According to DFT-r2SCAN, Ba$_2$Ni$_5$Sn$_4$ in No. 12 has a ρλ product along the least favorable axis of 44.2 ×10⁻¹⁶ Ω m².
At the DFT-r2SCAN level, Y$_2$Hf$_2$Sn$_2$N in No. 139 shows a ρλ product along the least favorable axis of 23.7 ×10⁻¹⁶ Ω m².
At the DFT-r2SCAN level, Sc$_8$Al in No. 139 shows a ρλ product along the least favorable axis of 33.1 ×10⁻¹⁶ Ω m².
At the DFT-r2SCAN level, ScZr$_2$Fe in No. 44 shows a ρλ product along the least favorable axis of 27.6 ×10⁻¹⁶ Ω m².
At the r²SCAN+rVV10 level, Th$_4$Sb$_2$AsP in No. 10 shows a ρλ product along the least favorable axis of 69.4 ×10⁻¹⁶ Ω m².
At the DFT-r2SCAN level, Ba4Sr3 in P6/mmm shows a ρλ product along the least favorable axis of 91.1 ×10⁻¹⁶ Ω m² and a charge-current spin polarization P$_j$ of 15 %.
At the DFT-r2SCAN level, YNiSb in No. 186 shows a ρλ product along the least favorable axis of 140 ×10⁻¹⁶ Ω m².
At the DFT-r2SCAN level, Hf6NiP2 in P-62m shows a ρλ product along the least favorable axis of 42.5 ×10⁻¹⁶ Ω m².
According to DFT-r2SCAN, La2Pd3ZnGe4 in P-4m2 has a ρλ product along the least favorable axis of 29.2 ×10⁻¹⁶ Ω m².
According to r²SCAN+rVV10, Sr$_2$Pd$_4$AgBi$_3$ in No. 115 has a ρλ product along the least favorable axis of 34.8 ×10⁻¹⁶ Ω m².
At the DFT-r2SCAN level, Y2MgCo5B2 in P4/mbm shows a ρλ product along the least favorable axis of 29.1 ×10⁻¹⁶ Ω m² and a charge-current spin polarization P$_j$ of 8 %.
At the DFT-r2SCAN level, Ag$_4$Mo$_2$O$_9$ in No. 2 shows a ρλ product along the least favorable axis of 462 ×10⁻¹⁶ Ω m² and a charge-current spin polarization P$_j$ of -3 %.
At the DFT-r2SCAN level, Y$_2$PdAu$_3$Al$_4$ in No. 115 shows a ρλ product along the least favorable axis of 23.3 ×10⁻¹⁶ Ω m².
According to DFT-r2SCAN, CrFe2PtN in P4/mmm has a ρλ product along the least favorable axis of 17.9 ×10⁻¹⁶ Ω m² and a charge-current spin polarization P$_j$ of 4 %.
According to DFT-r2SCAN, Nb$_4$ZnGeC$_2$ in No. 187 has a ρλ product along the least favorable axis of 26.8 ×10⁻¹⁶ Ω m².
At the r²SCAN+rVV10 level, La$_4$InTe$_2$Se in No. 10 shows a ρλ product along the least favorable axis of 33.7 ×10⁻¹⁶ Ω m².
At the DFT-r2SCAN level, La$_2$Ni$_2$Ga$_3$ in No. 12 shows a ρλ product along the least favorable axis of 21.3 ×10⁻¹⁶ Ω m².
According to r²SCAN+rVV10, Tl3Ca2CeSe6 in C2/m has a ρλ product along the least favorable axis of 54.4 ×10⁻¹⁶ Ω m².
At the DFT-r2SCAN level, Pd2SnGe in P21/c shows a ρλ product along the least favorable axis of 22.7 ×10⁻¹⁶ Ω m².
According to DFT-r2SCAN, IrZnIn$_4$ in No. 140 has a ρλ product along the least favorable axis of 19.0 ×10⁻¹⁶ Ω m².
According to DFT-r2SCAN, CaMgPtGa in No. 38 has a ρλ product along the least favorable axis of 29.4 ×10⁻¹⁶ Ω m².
At the DFT-r2SCAN level, LaMg3Pd2 in C2/m shows a ρλ product along the least favorable axis of 23.7 ×10⁻¹⁶ Ω m².
According to DFT-r2SCAN, Ta$_2$FeCo$_9$ in No. 123 has a ρλ product along the least favorable axis of 31.5 ×10⁻¹⁶ Ω m² and a charge-current spin polarization P$_j$ of -29 %.
At the DFT-r2SCAN level, Ti$_3$Pt$_5$ in No. 69 shows a ρλ product along the least favorable axis of 47.3 ×10⁻¹⁶ Ω m².
According to DFT-r2SCAN, Ca$_2$Zn$_3$Ga$_4$Sn in No. 115 has a ρλ product along the least favorable axis of 84.6 ×10⁻¹⁶ Ω m².
According to DFT-r2SCAN, FeRh$_9$Zn$_2$ in No. 123 has a ρλ product along the least favorable axis of 9.90 ×10⁻¹⁶ Ω m² and a charge-current spin polarization P$_j$ of 20 %.
According to r²SCAN+rVV10, BaCuGa in P-1 has a ρλ product along the least favorable axis of 48.2 ×10⁻¹⁶ Ω m² and a charge-current spin polarization P$_j$ of -9 %.
According to DFT-r2SCAN, Ca2Pt3CuAs4 in P-4m2 has a ρλ product along the least favorable axis of 40.1 ×10⁻¹⁶ Ω m².
At the DFT-r2SCAN level, Ca5Ge2Si in I4/mcm shows a ρλ product along the least favorable axis of 191 ×10⁻¹⁶ Ω m².
At the DFT-r2SCAN level, PdAg$_2$Zn$_4$ in No. 10 shows a ρλ product along the least favorable axis of 11.2 ×10⁻¹⁶ Ω m².
According to DFT-r2SCAN, Ca$_3$Ir$_2$Zn in No. 167 has a ρλ product along the least favorable axis of 51.3 ×10⁻¹⁶ Ω m².
At the DFT-r2SCAN level, Ti$_2$Ta$_4$In$_3$C$_3$ in No. 15 shows a ρλ product along the least favorable axis of 32.9 ×10⁻¹⁶ Ω m².